Calculated properties

Formula	Case	Method	Remark	C_Q(¹¹⁵In) [MHz]
amorphous InGaZnO4 (cooled at 270 K/ps)	In atom (bonded to 5 O; 1.83 Å from the defect) at an O vacancy (charge +2; the missing O was bonded to 3 In and 1 Zn; nearest metals In at 1.8 Å, Zn at 2.2 Å, In at 2.4 Å, In at 2.6 Å and Zn at 3.3 Å)	LAK on r²SCAN geometries	such values missed their lab check, which had only other elements; a learned potential made the glass; includes a lasting rearrangement of the glass	213